With r2SCAN+D3(BJ)-ATM, we obtain for In2BaO4 (space group I41/amd) (on the lattice of BaAu2O4) (remark: without LO-TO splitting) an ω_max(Γ) of 624 cm⁻¹.
With DFT-PBEsol, we obtain for CrAg5 (space group Cmmm) (remark: without LO-TO splitting) an ω_max(Γ) of 195 cm⁻¹.